Simulation summary

Q: What does PET-OMAD-S (machine-learned potential) give for Zn$_{3}$Pd$_{2}$Y [P6/mmm] (remark: without LO-TO splitting)?
A: The top optical phonon is 259 cm⁻¹.

Q: What does MACE-MPA-0 (machine-learned potential) give for CoRu$_{6}$Mo [Cmm2] (remark: without LO-TO splitting)?
A: The top optical phonon is 206 cm⁻¹.

Q: What does rev-vdW-DF2+U give for cubic perovskite GeTiO$_{3}$ (remark: without LO-TO splitting)?
A: The top optical phonon is 622 cm⁻¹.

Task: estimate the SevenNet-l3i5 (machine-learned potential) result for AuY$_{4}$AsSe$_{2}$ [P2/m] (remark: without LO-TO splitting).
Answer: top optical phonon 179 cm⁻¹